HSE06 ΔSCF on r²SCAN+rVV10 geometries run on clean (001) face of HfO2 in the monoclinic phase, surface O atom (bonded to O and 2 Hf; level with the adsorbate-free surface's top heavy atom; one of 2 alike) beside reacted F2 (split into 2 × F (on Hf)), coverage 0.95 per nm² (remark: its lab check passed, but had no case like this; the surface is metastable, as it has a lower form; other products may be lower; less sure, as electrons probably drifted into a level that the hole pulls down) finished: core-level O 1s binding energy (from the vacuum level of the adsorbate-free surface, calibrated to one measured line) = 537.83 eV, core-level O 1s binding-energy shift (relative to the substrate's own line) = 1.79 eV
HSE06 ΔSCF on r²SCAN+rVV10 geometries run on dimerized Ge(100) (2×1) fully covered by OH/H pairs, one per dimer, with the OH groups in line along one side of the row, surface O atom (bonded to H and Ge, and to Al of the adsorbate; 0.1 Å below the adsorbate-free surface's top heavy atom) beside the adsorbed product of the step O-H* + AlMe2(OiPr) → O-AlMe(OiPr)* + CH4, coverage 0.78 per nm² (remark: its lab check passed, but had no case like this; the product may have lower forms) finished: core-level O 1s binding energy (from the vacuum level of the adsorbate-free surface, calibrated to one measured line) = 537.45 eV
PBEsol ΔSCF on r²SCAN+rVV10 geometries run on (010) β-Ga2O3 hydroxylated to 5.8 bridging and 5.8 terminal OH/nm², O atom (in C2H6GaO3; bonded to 2 O; accepting an H bond from O) of the adsorbed product of the step O-GaMe2* + O3 → O-GaMe(OOOMe)* (earlier: GaMe3 binds at O-H and loses Me as CH4), coverage 0.73 per nm² (remark: its lab check passed, but had no case like this; the product may have lower forms; less sure, as electrons probably drifted into a level that the hole pulls down) finished: core-level O 1s binding energy (from the vacuum level of the adsorbate-free surface, calibrated to one measured line) = 539.74 eV, core-level O 1s binding-energy shift (relative to the substrate's own line) = 3.97 eV
HSE06 ΔSCF on r²SCAN+rVV10 geometries run on hydroxyl-covered monoclinic ZrO2(-111) with a bridging OH density of 4.5 × 10¹⁴ cm⁻², surface O atom (bonded to H and Zr, and to Si of the adsorbate; 0.9 Å above the adsorbate-free surface's top heavy atom) beside intact adsorbed SiH3(NiPr2), coverage 0.75 per nm² (remark: its lab check passed, but had no case like this; a bond of the surface opens) finished: core-level O 1s binding energy (from the vacuum level of the adsorbate-free surface, calibrated to one measured line) = 536.76 eV, core-level O 1s binding-energy shift (relative to the substrate's own line) = 2.13 eV
r²SCAN ΔSCF on r²SCAN+rVV10 geometries run on (101) surface of α-cristobalite SiO2 with a single-silanol density of 4.9 nm⁻², surface O atom (bonded to Si, and to Ga of the adsorbate; 0.3 Å below the adsorbate-free surface's top heavy atom) beside the adsorbed product of the step O-GaEt2* → O-Ga(CH2CH2)* + C2H6 (earlier: GaEt3 binds at O-H and loses Et as C2H6), coverage 0.61 per nm² (remark: its lab check passed, but had no case like this; the product may have lower forms) finished: core-level O 1s binding energy (from the vacuum level of the adsorbate-free surface, calibrated to one measured line) = 536.80 eV, core-level O 1s binding-energy shift (relative to the substrate's own line) = -1.17 eV, initial-state part of the O 1s shift (relative to the substrate's own line) = -0.69 eV, final-state (screening) part of the O 1s shift (relative to the substrate's own line) = -0.48 eV
PBEsol ΔSCF on r²SCAN+rVV10 geometries run on (0001) face of hexagonal-phase La2O3 after hydroxylation, with OH at an areal density of 10.0 nm⁻², surface O atom (bonded to 5 La; 3.3 Å below the adsorbate-free surface's top heavy atom; one of 2 alike) beside reacted H2S (split into SH (on La) and H (on O)), coverage 0.83 per nm² (remark: its lab check passed, but had no case like this; one of several forms of this termination; the surface is metastable, as it has a lower form; other products may be lower; a little less sure, as it converged slowly) finished: core-level O 1s binding energy (from the vacuum level of the adsorbate-free surface, calibrated to one measured line) = 532.11 eV
HSE06 ΔSCF on r²SCAN+rVV10 geometries run on amorphous Al2O3 with 7.2 OH per nm², surface O atom (bonded to H and 2 Al, and to W of the adsorbate; donating an H bond to O; 1.3 Å below the adsorbate-free surface's top heavy atom) beside intact adsorbed W(NtBu)2(NMe2)2, coverage 0.45 per nm² (remark: its lab check passed, but had no case like this; one small patch, and a learned potential made the glass; the surface is metastable, as it has a lower form; at best metastable, as a reacted form is lower) finished: core-level O 1s binding energy (from the vacuum level of the adsorbate-free surface, calibrated to one measured line) = 537.16 eV, core-level O 1s binding-energy shift (relative to the substrate's own line) = 1.17 eV
LAK ΔSCF on r²SCAN geometries run on amorphous SiO2 between TaN(001) electrodes with 4.0 more O per nm², added O atom (bonded to 5 Ta at 2.18 to 2.59 Å; in the electrode's outer plane) at O on N's site (in the electrode's outer plane) in a stack (remark: atoms' shifts narrowly missed their lab check; one small model of the interface; the oxide's binding energies are probably too high) finished: core-level O 1s binding energy (from the Fermi level, calibrated to one measured line) = 531.19 eV
HSE06 ΔSCF on r²SCAN+rVV10 geometries run on In2O3(111) (bixbyite, hydroxylated, bridging OH: 3.4 nm⁻²), surface O atom (bonded to 3 In, and to Al of the adsorbate; 0.4 Å below the adsorbate-free surface's top heavy atom) beside the adsorbed product of the step O-H* + AlCl3 → O-AlCl2* + HCl, coverage 0.56 per nm² (remark: its lab check passed, but had no case like this; the product may have lower forms) finished: core-level O 1s binding energy (from the vacuum level of the adsorbate-free surface, calibrated to one measured line) = 534.55 eV, core-level O 1s binding-energy shift (relative to the substrate's own line) = 0.72 eV
r²SCAN ΔSCF on r²SCAN+rVV10 geometries run on clean (100) surface of MgO, O atom (bonded to H and C, and to Mg of the surface; donating an H bond to O) of intact adsorbed hexafluoroacetylacetone (enol), coverage 0.71 per nm² (remark: its lab check passed, but had no case like this; at best metastable, as a reacted form is lower; a bond of the surface opens) finished: core-level O 1s binding energy (from the vacuum level of the adsorbate-free surface, calibrated to one measured line) = 536.92 eV, core-level O 1s binding-energy shift (relative to the substrate's own line) = 3.05 eV, initial-state part of the O 1s shift (relative to the substrate's own line) = 2.28 eV, final-state (screening) part of the O 1s shift (relative to the substrate's own line) = 0.77 eV
PBEsol ΔSCF on r²SCAN+rVV10 geometries run on bare rutile TiO2(110), O atom (in C5HF6O2; bonded to C, and to Ti of the surface; one of 2 alike) of reacted hexafluoroacetylacetone (enol) (split into C5HF6O2 (on Ti) and H (on O)), coverage 0.87 per nm² (remark: its lab check passed, but had no case like this; other products may be lower) finished: core-level O 1s binding energy (from the vacuum level of the adsorbate-free surface, calibrated to one measured line) = 537.74 eV, core-level O 1s binding-energy shift (relative to the substrate's own line) = 1.62 eV
PBEsol ΔSCF on r²SCAN+rVV10 geometries run on Ru(0001)-p(2×2)-O (θ = 1/4, hcp sites), O atom (bonded to C and Si, and to Ru of the surface; one of 2 alike) of intact adsorbed (3-aminopropyl)triethoxysilane, coverage 0.57 per nm² (remark: its lab check passed, but had no case like this) finished: core-level O 1s binding energy (from the Fermi level, calibrated to one measured line) = 532.35 eV